Calculated properties

formula  space group  system  theory  remark  net spin moment of the cell [μB]  largest spin moment on one atom [μB]
Sr₅Cu₂O₈  No. 139  neutral point defect V_Sr (site 1 of 2), 45-atom cell  DFT-r2SCAN  -  1.989  0.112
ZrTi2Sn2Se10  -  neutral Ti vacancy in a sheet, 30-atom cell  DFT (LDA)  doubtful: the moment doesn't fit the electron count, so bands are partly filled on this k-mesh  1.645  0.136
trirutile MgBi₂O₆  -  point defect Ni_Bi, 1 in 8  MVS  -  1.01  0.163
Cs4KCuO2Se  P4/mmm  I substituting for Se, 1 in 4  mBEEF  doubtful: the moment doesn't fit the electron count, so bands are partly filled on this k-mesh  0.840  0.008
In₃P₂Sb  No. 156  neutral point defect Pᵢ, 48-atom cell  DFT-PBEsol  doubtful: the moment doesn't fit the electron count, so bands are partly filled on this k-mesh  0.556  0.128
ε-MoO₃  -  point defect Co_Mo, 1 in 8  DFT-r2SCAN  -  3  1.010
chalcopyrite ZnSiAs₂  -  point defect Co_Si, 1 in 10  TASK  -  3.005  2.251
BeHg₂Te₃  No. 156  point defect Bi_Te (site 4 of 6), 1 in 24  HSEsol  doubtful  0.000  0.000